Calculated properties

At the HSE06 hybrid DFT level, FeGeMn2 in F-43m, no. 216 (remark: doubtful) shows a lowest optical phonon frequency at Γ (imaginary shown as negative) of 137.6 cm-1. At the DFT (PBEsol) level, rutile MoO2 in P42/mnm (+2.4% shear strain between [110] and [001]) shows a lowest optical phonon frequency at Γ (imaginary shown as negative) of 145.4 cm-1. At the MACE-MPA-0 (machine-learned potential) level, BiCuRb2 in Cmcm, no. 63 shows a lowest optical phonon frequency at Γ (imaginary shown as negative) of -29.69 cm-1. According to BEEF-vdW, In3Pd2Pt in P-3m1, no. 164 has a lowest optical phonon frequency at Γ (imaginary shown as negative) of 44.39 cm-1. At the DFT (PBEsol) level, NbNiSn in P63/mmc, no. 194 shows a lowest optical phonon frequency at Γ (imaginary shown as negative) of -92.68 cm-1. According to DFT (PBEsol), Cu2LaY in P4/mmm, no. 123 has a lowest optical phonon frequency at Γ (imaginary shown as negative) of 68.71 cm-1. At the DFT (PBEsol) level, Ni2CuIn in Fm-3m shows a lowest optical phonon frequency at Γ (imaginary shown as negative) of 166.7 cm-1. At the DFT (PBEsol) level, In3Ga2P2As3 in R3m shows a lowest optical phonon frequency at Γ (imaginary shown as negative) of 34.65 cm-1. At the r2SCAN meta-GGA level, wolframite-type MoNiO4 in P2/c, no. 13 (-1% (010) biaxial strain) (remark: not the ground state) shows a lowest optical phonon frequency at Γ (imaginary shown as negative) of 111.3 cm-1. According to DFT (PBEsol), Hg2Cd2Se3Te in P-4m2 has a lowest optical phonon frequency at Γ (imaginary shown as negative) of 17.24 cm-1. At the HSE06 hybrid DFT level, Ag2Rh3Sb in P-3m1, no. 164 shows a lowest optical phonon frequency at Γ (imaginary shown as negative) of 81.56 cm-1. At the r2SCAN+D3(BJ) level, NbS2 in R3m, no. 160 (constrained to the NbSe2 lattice) shows a lowest optical phonon frequency at Γ (imaginary shown as negative) of 192.8 cm-1. According to PET-OMAD-S (machine-learned potential), PtTi4Zn in Cmmm, no. 65 has a lowest optical phonon frequency at Γ (imaginary shown as negative) of 64.82 cm-1. At the PET-MAD-S 1.6 (machine-learned potential) level, HfMo2Si2Zr in I4mm, no. 107 shows a lowest optical phonon frequency at Γ (imaginary shown as negative) of 112.1 cm-1. At the DFT (PBEsol) level, BeCdSe2 in Cm (-1.5% biaxial strain in the (010) plane) shows a lowest optical phonon frequency at Γ (imaginary shown as negative) of 36.54 cm-1, an ε∞ (isotropic average) of 6.998 and a long-wavelength refractive index n∞ averaged over polarisation directions of 2.646. According to r2SCAN+D3(BJ)-ATM, trigonal F6Li2Zr has a lowest optical phonon frequency at Γ (imaginary shown as negative) of 163.9 cm-1, an ε∞ (isotropic average) of 2.275, a long-wavelength refractive index n∞ averaged over polarisation directions of 1.508 and a signed birefringence (nε − nω) of 0.008. At the r2SCAN meta-GGA level, BeSTe3Zn3 in R3m, no. 160 shows a lowest optical phonon frequency at Γ (imaginary shown as negative) of 65.20 cm-1, an ε∞ (isotropic average) of 7.116 and a long-wavelength refractive index n∞ averaged over polarisation directions of 2.667. At the PET-OMat-S (machine-learned potential) level, Ca2LaSc in P4mm, no. 99 shows a lowest optical phonon frequency at Γ (imaginary shown as negative) of 80.31 cm-1. According to PET-MAD-S 1.6 (machine-learned potential), Al5P3Sb2 in R3m, no. 160 (constrained to the Ga5P3Sb2 lattice) has a lowest optical phonon frequency at Γ (imaginary shown as negative) of 42.29 cm-1. At the DFT (PBEsol) level, Ag3CuTi2 in P-6m2, no. 187 (-1.5% (11-20) biaxial strain) shows a lowest optical phonon frequency at Γ (imaginary shown as negative) of 33.01 cm-1. At the PET-OMat-S (machine-learned potential) level, GaGeInTe3 in I4mm, no. 107 (-1% (100) biaxial strain) shows a lowest optical phonon frequency at Γ (imaginary shown as negative) of -64.55 cm-1. At the r2SCAN meta-GGA level, Br6CsHgY in P312, no. 149 shows a lowest optical phonon frequency at Γ (imaginary shown as negative) of 25.31 cm-1, an ε∞ (isotropic average) of 3.033, a long-wavelength refractive index n∞ averaged over polarisation directions of 1.742 and a signed birefringence (nε − nω) of -0.167. According to PET-OMat-S (machine-learned potential), Al3NiTi2 in R-3m, no. 166 has a lowest optical phonon frequency at Γ (imaginary shown as negative) of 109.2 cm-1. According to SevenNet-l3i5 (machine-learned potential), τ-AlMn in P4/mmm, no. 123 (-1.6% (110) biaxial strain) has a lowest optical phonon frequency at Γ (imaginary shown as negative) of 266.7 cm-1.